Calculated properties

Q: What does r2SCAN with HSE06's shift give for amorphous Al79La16Ti5 oxide (remark: a learned potential made the glass)?
A: The calculated Tauc optical gap is 4.48 eV and the index of refraction (n) for 633 nm light is 1.797.